Computed values

* SC16 GaAs (Pa-3), (210) surface: r2SCAN+rVV10 surface energy σ 0.83 J m-2 [measured: GaAs (F-43m): surface energy 0.76 J/m² ((110) face, fracture surface energy)]
* (011̄5)-oriented CsK₈Br surface (R3m): r2SCAN+rVV10 surface energy σ 0.16 J m-2
* Ca2PbO4 (P-62m), (10-10) surface: r²SCAN surface energy σ 0.78 J m-2
* K₅CuO₂(O₂) (Cccm), (150) surface: r2SCAN+U surface energy σ 0.32 J m-2
* (0001)-oriented SrPbHg₆Ti₈O₂₄ surface (R3): r²SCAN surface energy σ 0.45 J m-2
* (110)-oriented Y₂HfO₅ surface (Cmcm): r²SCAN surface energy σ 0.89 J m-2
* (100)-oriented Rb₂Ba₂Mg₇Ga₄F₂₄ surface (Fd3̄m): r²SCAN (remark: perhaps lowered by a distortion) surface energy σ 0.53 J m-2
* BaMgAg4 (Cmmm), (100) surface: r²SCAN surface energy σ 0.68 J m-2
* (0001)-oriented Nb₂CS₂ surface (R3̄m): r²SCAN surface energy σ 0.04 J m-2
* (100)-oriented CaNiCo₂O₆ surface (Pnma): r2SCAN+rVV10 surface energy σ 1.40 J m-2
* (110)-oriented rock-salt lead selenide surface: r2SCAN+rVV10 surface energy σ 0.48 J m-2
* (101̄3)-oriented DyTaB₄ surface (P6/mmm): r²SCAN surface energy σ 2.76 J m-2
* vaterite calcium carbonate (C2 model), (301̄) surface: r²SCAN surface energy σ 0.45 J m-2 [measured: CaCO3 (R-3c): surface energy 0.23 J/m² (experimental)]
* (103)-oriented CaLa₃In₂ surface (P4/mmm): GGA-PBEsol surface energy σ 0.78 J m-2
* Mg4Pt7Ga6 (Im-3m), (321) surface: r²SCAN surface energy σ 1.37 J m-2
* AuCu3-type YSn3 (Pm-3m), (211) surface: r²SCAN surface energy σ 0.53 J m-2
* Ni3ZnAlGe5 (Immm), (001) surface, no spin: GGA-PBEsol surface energy σ 1.07 J m-2
* (102)-oriented AuGaTe₂ surface (I4̄2d): r²SCAN surface energy σ 0.26 J m-2
* (101̄3)-oriented Zn₂NiTi₃O₉ surface (P3̄): r²SCAN surface energy σ 1.09 J m-2
* (010)-oriented TlBaLaSc₂Se₂S₄ surface (Cc): r²SCAN surface energy σ 0.46 J m-2
* (101)-oriented Cs₃InSb₂ surface (C2/m): r²SCAN surface energy σ 0.12 J m-2
* (110)-oriented ScTi₂Ru₃ surface (Cmmm): r²SCAN surface energy σ 2.72 J m-2
* Mn2Sb2O7 (P31), (10-13) surface: r2SCAN+U surface energy σ 1.24 J m-2
* (101̄0)-oriented Ca₃FeN₃ surface (P6₃/m): r²SCAN surface energy σ 0.94 J m-2
* Zr3B4N (R-3m), (10-14) surface: r²SCAN surface energy σ 3.03 J m-2
* (101̄4)-oriented Bi₂SF₄ surface (R3̄m): r2SCAN+rVV10 (remark: perhaps lowered by a distortion) surface energy σ 0.53 J m-2
* GaSbO4 (P-421m), (110) surface: r2SCAN+rVV10 surface energy σ 1.47 J m-2
* (110)-oriented NbCoPb surface (F4̄3m), no spin: r²SCAN surface energy σ 1.95 J m-2
* BaSrCu2As2 (P-3m1), (0001) surface: r²SCAN surface energy σ 0.91 J m-2
* (0001)-oriented NaDyS₂ surface (R3̄m): r2SCAN+rVV10 surface energy σ 0.69 J m-2
* InCl (indium(I) chloride) (Cmcm), (010) surface: r²SCAN surface energy σ 0.07 J m-2
* (111)-oriented In₃O₄ surface (Fd3̄m): r²SCAN surface energy σ 0.40 J m-2